Computed values

## monoclinic HfO2 [P21/c], Hf-site Lu adjacent to O-site C (Lu_Hf–C_O), charge +3, at a 3-fold site of O, C1 symmetry, local vibrational mode: the 3rd highest of 3, mostly of atoms other than the defect's C
PBEsol at r²SCAN's lattice results
remark: its lab check passed, but had no case like this; the structure may be metastable in r2SCAN; may lie within the host's longitudinal optical band
mode frequency (harmonic): 821 cm⁻¹

## otherwise H-passivated (111) surface of Si, band of the Si-H stretch of SiH bonded to three Si (2 modes per cell) at the reacting site before the step SiH2Cl2(g) → SiHCl2* + H* (at two neighbouring top atoms (bare Si and bare Si)), cell area 1.2 nm²
DFT (PBEsol) results
intensity-weighted mean harmonic frequency: 2090 cm⁻¹

## α-quartz SiO2 [P3221], O-site C adjacent to Si-site As (C_O–As_Si), charge 0, C1 symmetry, local vibrational mode: the 2nd highest of 2, an asymmetric Si-C-As stretch, in a phonon gap
HSE06 at r²SCAN's lattice results
remark: its lab check passed, but had no case like this; may lie within the host's longitudinal optical band
mode frequency (harmonic): 920 cm⁻¹

## wurtzite ZnO [P63mc], interstitial H adjacent to Zn-site Cu (H_i–Cu_Zn), charge 0, Cs symmetry, local vibrational mode: the 4th highest of 4, mostly of atoms other than the defect's H, in a phonon gap
DFT (r2SCAN) results
remark: its lab check passed, but had no case like this
mode frequency (harmonic): 333 cm⁻¹
wavenumber ν̃ in the harmonic approximation for ²H on the defect's H site: 322 cm⁻¹
harmonic vibrational frequency with ¹⁸O substituted for ¹⁶O at an O site 0.99 Å from the defect H atom: 321 cm⁻¹

## bare Ru(0001), loss peak (mostly the C-H stretch of CH2 bonded to C and three Ru; the lower in wavenumber of 2 such) in the infrared difference spectrum (after less before, reacting groups only, field normal to the surface, 20 cm-1 line width) of the step Et* + H* → C2H6 (earlier: C2H6 dissociates at a bond to H), 1.0 nm² cell
r²SCAN+rVV10 results
remark: such values missed their lab check in r2SCAN+rVV10; the product may have lower forms
harmonic normal-mode frequency: 2307 cm⁻¹

## gaseous MoO3⁺, doublet, cation of: molybdenum trioxide
ωB97X-D3(BJ) results
harmonic vibrational wavenumber (mode 1 of 6, in increasing order): 222 cm⁻¹
harmonic vibrational wavenumber (mode 2 of 6, in increasing order): 231 cm⁻¹
harmonic vibrational wavenumber (mode 3 of 6, in increasing order): 381 cm⁻¹
harmonic vibrational wavenumber (mode 4 of 6, in increasing order): 726 cm⁻¹
harmonic vibrational wavenumber (mode 5 of 6, in increasing order): 1070 cm⁻¹
harmonic vibrational wavenumber (mode 6 of 6, in increasing order): 1131 cm⁻¹

## β-phase Si3N4 (0001) surface with areal densities of 6.0 NH2/nm² and 6.0 NH/nm², band of the rock of NH2 bonded to two Si (one mode per cell) at the reacting site after the step N-H* + MoCl5 → N-MoCl4* + HCl, cell area 1.5 nm²
r²SCAN+rVV10 results
remark: such values missed their lab check in r2SCAN+rVV10; the product may have lower forms; less sure, as it couples to atoms that were held
harmonic normal-mode frequency: 754 cm⁻¹

## hexagonal GaN, interstitial H adjacent to Ga-site Sc (H_i–Sc_Ga), charge -1, Cs symmetry, local vibrational mode: the 3rd highest of 4
PBEsol at r²SCAN's lattice results
mode frequency (harmonic): 1148 cm⁻¹